Relaxed structures from a DFT study of these cases:
- the reaction Sc* + THF(g) → Sc(THF)* at a top Sc atom (originally bonded to 5 F) on ScF3(100) at its fivefold site
- the reaction Sc(THF)* + 3 F* → Sc vacancy + ScF3(THF)(g) at a top Sc atom (originally bonded to 5 F) on ScF3(100) at its fivefold site
- the reaction Sc* + 3 F* → Sc vacancy + ScF3(g) at a top Sc atom (originally bonded to 5 F) on ScF3(100) at its fivefold site
- the reaction Sc* + 3 F* + THF(g) → Sc vacancy + ScF3(THF)(g) at a top Sc atom (originally bonded to 5 F) on ScF3(100) at its fivefold site
- the etch reaction ScF3(s) + THF(g) → ScF3(THF)(g) of bulk ScF3 (Pm-3m)
- a top Sc atom (originally bonded to 5 F) carrying 1 THF on ScF3(100) at its fivefold site

They can include metastable forms and reference structures, such as a clean host or a free molecule. Learned potentials proposed many of the starting structures, and made any amorphous part.

A slab (C4F90H8OSc30), relaxed in r2SCAN+rVV10 with the first 35 atoms held:
133
Lattice="12.7155 0 0 0 12.7155 0 0 0 32.5" pbc="T T F"
F 8.837 1.39 6.002
F 1.21 3.934 6.002
F 6.298 6.477 6
F 11.379 9.02 6.001
F 3.749 11.561 6.002
Sc 8.912 1.263 7.825
Sc 1.282 3.806 7.824
Sc 6.368 6.349 7.822
Sc 11.455 8.892 7.823
Sc 3.825 11.435 7.824
F 10.866 0.598 7.906
F 0.639 1.844 7.917
F 3.237 3.141 7.907
F 5.725 4.387 7.915
F 8.323 5.684 7.906
F 10.812 6.931 7.918
F 0.694 8.227 7.903
F 3.183 9.474 7.919
F 5.78 10.771 7.904
F 8.268 12.017 7.918
F 4.487 0.663 8.087
F 6.963 1.904 8.101
F 9.573 3.205 8.089
F 12.049 4.447 8.099
F 1.943 5.748 8.091
F 4.419 6.989 8.096
F 7.029 8.292 8.088
F 9.506 9.533 8.1
F 12.117 10.835 8.087
F 1.877 12.076 8.102
Sc 0.005 0.001 8.293
Sc 5.091 2.544 8.293
Sc 10.177 5.087 8.293
Sc 2.548 7.63 8.292
Sc 7.634 10.173 8.293
F 8.961 1.17 10.003
F 1.324 3.698 9.971
F 6.427 6.22 9.968
F 11.534 8.789 9.97
F 3.905 11.313 9.971
F 12.648 0.138 10.207
F 5.04 2.682 10.208
F 10.1 5.213 10.209
F 2.461 7.772 10.208
F 7.537 10.312 10.205
Sc 1.277 3.807 11.923
Sc 6.361 6.347 11.919
Sc 11.451 8.894 11.921
Sc 3.825 11.436 11.921
F 1.902 12.043 11.949
F 4.434 0.643 11.989
Sc 8.911 1.259 11.986
F 9.517 3.196 12.04
F 12.069 4.413 12.015
F 1.875 5.737 12.001
F 4.434 6.953 11.979
F 6.965 8.269 11.96
F 9.525 9.498 11.967
F 12.065 10.814 12.012
F 6.977 1.874 12.052
F 3.186 3.211 12.146
F 10.835 0.652 12.203
F 0.681 1.897 12.212
F 5.76 4.441 12.219
F 8.271 5.751 12.213
F 10.851 6.986 12.159
F 0.643 8.294 12.23
F 3.22 9.526 12.204
F 5.727 10.827 12.239
F 8.301 12.051 12.199
Sc 5.088 2.536 12.269
Sc 10.177 5.082 12.267
Sc 2.548 7.623 12.268
Sc 7.634 10.156 12.261
Sc 0.016 12.706 12.264
F 8.873 1.352 14.011
F 1.256 3.939 13.996
F 6.278 6.521 13.985
F 11.33 9.014 13.993
F 3.699 11.606 13.986
F 4.994 2.456 14.226
F 10.28 5.081 14.225
F 2.631 7.508 14.225
F 7.694 9.949 14.211
F 0.151 12.552 14.218
Sc 1.281 3.819 15.911
Sc 6.352 6.363 15.894
Sc 11.44 8.903 15.905
Sc 3.809 11.453 15.894
F 10.811 0.584 15.989
Sc 8.904 1.249 16.007
F 8.285 12.047 15.989
F 0.669 1.936 16.09
F 7.009 1.917 16.066
F 9.564 3.152 16.125
F 5.717 4.496 16.113
F 8.222 5.718 16.113
F 0.599 8.259 16.069
F 3.198 9.574 16.113
F 5.673 10.788 16.062
F 10.841 7.034 16.218
F 4.445 0.571 16.31
F 3.127 3.177 16.261
F 12.151 4.43 16.313
Sc 10.181 5.073 16.349
F 1.915 5.667 16.271
F 4.506 6.977 16.306
F 6.995 8.19 16.317
F 9.591 9.502 16.321
Sc 7.627 10.158 16.334
F 12.09 10.735 16.315
F 1.967 12.046 16.344
Sc 0.008 12.71 16.339
Sc 5.1 2.533 16.359
Sc 2.547 7.629 16.363
O 8.873 1.173 18.125
F 12.576 0.164 18.175
F 5.242 2.608 18.195
F 10.047 5.053 18.19
F 2.445 7.751 18.19
F 7.531 10.327 18.169
H 8.424 3.171 18.407
H 10.266 12.389 18.383
C 9.449 0.106 18.956
C 8.513 2.273 19.014
H 8.669 12.079 19.12
H 7.55 2.034 19.471
H 10.521 2.774 19.533
C 9.659 2.29 19.996
C 9.922 0.796 20.24
H 10.975 0.594 20.424
H 9.412 2.832 20.907
H 9.345 0.437 21.093

A slab (C4F90H8OSc30), relaxed in r2SCAN+rVV10 with the first 35 atoms held:
133
Lattice="12.7155 0 0 0 12.7155 0 0 0 32.5" pbc="T T F"
F 8.837 1.39 6.002
F 1.21 3.934 6.002
F 6.298 6.477 6
F 11.379 9.02 6.001
F 3.749 11.561 6.002
Sc 8.912 1.263 7.825
Sc 1.282 3.806 7.824
Sc 6.368 6.349 7.822
Sc 11.455 8.892 7.823
Sc 3.825 11.435 7.824
F 10.866 0.598 7.906
F 0.639 1.844 7.917
F 3.237 3.141 7.907
F 5.725 4.387 7.915
F 8.323 5.684 7.906
F 10.812 6.931 7.918
F 0.694 8.227 7.903
F 3.183 9.474 7.919
F 5.78 10.771 7.904
F 8.268 12.017 7.918
F 4.487 0.663 8.087
F 6.963 1.904 8.101
F 9.573 3.205 8.089
F 12.049 4.447 8.099
F 1.943 5.748 8.091
F 4.419 6.989 8.096
F 7.029 8.292 8.088
F 9.506 9.533 8.1
F 12.117 10.835 8.087
F 1.877 12.076 8.102
Sc 0.005 0.001 8.293
Sc 5.091 2.544 8.293
Sc 10.177 5.087 8.293
Sc 2.548 7.63 8.292
Sc 7.634 10.173 8.293
F 8.965 1.17 10.008
F 1.327 3.695 9.97
F 6.427 6.224 9.968
F 11.533 8.783 9.968
F 3.909 11.31 9.97
F 12.642 0.146 10.206
F 5.036 2.682 10.207
F 10.102 5.215 10.208
F 2.463 7.774 10.208
F 7.534 10.312 10.205
Sc 1.28 3.808 11.922
Sc 6.363 6.347 11.918
Sc 11.452 8.896 11.919
Sc 3.826 11.436 11.919
F 1.914 12.073 11.936
F 4.465 0.633 11.989
Sc 8.914 1.26 11.992
F 6.989 1.902 12.046
F 9.548 3.187 12.036
F 12.081 4.444 12.012
F 1.908 5.728 11.994
F 4.445 6.982 11.981
F 6.995 8.261 11.968
F 9.535 9.526 11.963
F 12.095 10.806 12
F 10.828 0.623 12.216
F 0.654 1.908 12.215
F 3.179 3.18 12.152
F 5.734 4.45 12.213
F 8.264 5.724 12.209
F 10.825 6.997 12.169
F 0.636 8.267 12.228
F 3.193 9.537 12.207
F 5.719 10.8 12.242
F 8.276 12.062 12.203
Sc 5.092 2.535 12.268
Sc 10.179 5.083 12.266
Sc 2.55 7.623 12.268
Sc 7.637 10.158 12.262
Sc 0.019 12.706 12.263
F 8.862 1.361 14.02
F 1.26 3.95 13.993
F 6.283 6.509 13.984
F 11.337 9.037 13.989
F 3.693 11.612 13.983
F 5.017 2.452 14.225
F 10.272 5.066 14.224
F 2.628 7.505 14.225
F 7.709 9.964 14.212
F 0.171 12.541 14.214
Sc 1.285 3.822 15.907
Sc 6.355 6.359 15.895
Sc 11.444 8.91 15.9
Sc 3.812 11.452 15.891
F 10.824 0.592 15.956
Sc 8.918 1.253 16.02
F 8.298 12.049 16.027
F 0.688 1.934 16.084
F 7.013 1.902 16.102
F 5.73 4.489 16.117
F 8.227 5.727 16.126
F 0.603 8.269 16.072
F 3.21 9.57 16.106
F 5.681 10.798 16.05
F 3.136 3.184 16.245
F 9.553 3.162 16.164
F 10.849 7.037 16.175
F 4.444 0.571 16.306
F 12.15 4.422 16.296
Sc 10.185 5.081 16.349
F 1.911 5.67 16.282
F 4.506 6.967 16.304
F 6.99 8.192 16.295
F 9.594 9.5 16.332
Sc 7.63 10.156 16.334
F 12.089 10.741 16.316
Sc 0.015 12.713 16.334
Sc 5.103 2.53 16.356
Sc 2.55 7.629 16.364
F 1.971 12.039 16.353
O 8.946 1.182 18.135
F 12.562 0.173 18.166
F 5.225 2.61 18.196
F 10.11 5.125 18.193
F 2.455 7.761 18.19
F 7.5 10.288 18.171
H 10.286 12.344 18.426
H 7.532 2.581 18.741
H 9.241 3.112 18.843
C 9.426 0.05 18.942
C 8.545 2.293 19.019
H 8.618 12.038 19.006
H 10.748 1.143 20.232
C 9.762 0.676 20.275
C 8.658 1.725 20.421
H 7.72 1.254 20.721
H 8.902 2.503 21.143
H 9.757 12.654 21.077

A slab (C4F90H8OSc30), relaxed in r2SCAN+rVV10 with the first 35 atoms held:
133
Lattice="12.7155 0 0 0 12.7155 0 0 0 32.5" pbc="T T F"
F 8.837 1.39 6.002
F 1.21 3.934 6.002
F 6.298 6.477 6
F 11.379 9.02 6.001
F 3.749 11.561 6.002
Sc 8.912 1.263 7.825
Sc 1.282 3.806 7.824
Sc 6.368 6.349 7.822
Sc 11.455 8.892 7.823
Sc 3.825 11.435 7.824
F 10.866 0.598 7.906
F 0.639 1.844 7.917
F 3.237 3.141 7.907
F 5.725 4.387 7.915
F 8.323 5.684 7.906
F 10.812 6.931 7.918
F 0.694 8.227 7.903
F 3.183 9.474 7.919
F 5.78 10.771 7.904
F 8.268 12.017 7.918
F 4.487 0.663 8.087
F 6.963 1.904 8.101
F 9.573 3.205 8.089
F 12.049 4.447 8.099
F 1.943 5.748 8.091
F 4.419 6.989 8.096
F 7.029 8.292 8.088
F 9.506 9.533 8.1
F 12.117 10.835 8.087
F 1.877 12.076 8.102
Sc 0.005 0.001 8.293
Sc 5.091 2.544 8.293
Sc 10.177 5.087 8.293
Sc 2.548 7.63 8.292
Sc 7.634 10.173 8.293
F 8.962 1.173 10.009
F 1.332 3.692 9.97
F 6.428 6.219 9.968
F 11.53 8.791 9.97
F 3.898 11.313 9.968
F 12.653 0.139 10.207
F 5.031 2.689 10.207
F 10.09 5.208 10.208
F 2.465 7.775 10.207
F 7.549 10.311 10.205
Sc 1.277 3.809 11.921
Sc 6.365 6.348 11.918
Sc 11.455 8.895 11.922
Sc 3.828 11.436 11.918
F 4.457 0.637 11.982
Sc 8.911 1.26 11.993
F 6.985 1.9 12.043
F 12.076 4.438 11.996
F 1.905 5.729 11.99
F 4.446 6.98 11.979
F 6.997 8.261 11.955
F 9.538 9.524 11.985
F 12.092 10.807 12.009
F 1.913 12.068 11.967
F 9.542 3.188 12.056
F 10.827 0.63 12.203
F 0.659 1.907 12.217
F 3.177 3.186 12.169
F 5.736 4.452 12.219
F 8.264 5.726 12.218
F 10.828 6.995 12.15
F 0.639 8.269 12.223
F 3.197 9.536 12.207
F 5.723 10.802 12.217
F 8.278 12.059 12.205
Sc 5.09 2.537 12.266
Sc 10.18 5.084 12.269
Sc 2.552 7.623 12.267
Sc 7.637 10.156 12.262
Sc 0.015 12.707 12.265
F 8.866 1.346 14.023
F 1.224 3.966 13.99
F 6.283 6.534 13.983
F 11.35 9.004 13.995
F 3.742 11.6 13.982
F 5.035 2.447 14.224
F 10.297 5.1 14.228
F 2.628 7.5 14.223
F 7.669 9.95 14.214
F 0.127 12.551 14.219
Sc 1.269 3.824 15.902
Sc 6.354 6.371 15.893
Sc 11.445 8.901 15.91
Sc 3.819 11.45 15.891
Sc 8.908 1.252 16.025
F 8.283 12.051 15.976
F 10.813 0.584 16.053
F 0.665 1.937 16.068
F 7.007 1.91 16.148
F 9.55 3.162 16.095
F 5.733 4.497 16.113
F 8.228 5.741 16.106
F 0.605 8.262 16.073
F 3.209 9.568 16.097
F 5.679 10.791 16.115
F 3.125 3.184 16.193
F 4.442 0.575 16.299
F 12.142 4.429 16.325
F 1.908 5.668 16.281
F 4.504 6.968 16.299
F 10.848 7.036 16.251
F 6.982 8.198 16.341
F 9.59 9.498 16.291
Sc 7.633 10.162 16.337
F 12.088 10.733 16.328
F 1.971 12.033 16.295
Sc 0.019 12.706 16.339
Sc 5.089 2.54 16.351
Sc 10.175 5.073 16.355
Sc 2.55 7.627 16.362
O 8.92 1.188 18.141
F 0.003 0.158 18.179
F 5.119 2.634 18.194
F 10.02 5.013 18.195
F 2.464 7.764 18.189
F 7.621 10.358 18.175
H 8.579 3.188 18.579
H 9.249 11.902 18.587
H 10.644 0.284 18.868
C 9.567 0.154 18.97
H 7.241 2.07 18.993
C 8.321 2.22 19.003
C 9.082 0.445 20.374
C 8.936 1.966 20.362
H 9.912 2.452 20.429
H 8.116 12.682 20.551
H 9.79 0.088 21.121
H 8.303 2.344 21.164

A molecule (C4F3H8OSc), relaxed in r2SCAN+rVV10:
17
C4F3H8OSc
Sc 0.892 -1.694 1.835
F 2.522 -1.897 0.945
F -0.069 -3.246 2.187
F 0.776 -0.346 3.119
O -0.099 -0.607 0.275
C 0.452 -0.472 -1.073
C 0.303 1.001 -1.381
C -1.038 1.326 -0.723
C -0.983 0.529 0.569
H 1.476 -0.84 -1.036
H -0.148 -1.095 -1.742
H 1.112 1.567 -0.914
H 0.313 1.199 -2.452
H -1.175 2.39 -0.533
H -1.861 0.982 -1.353
H -0.529 1.079 1.394
H -1.944 0.124 0.882
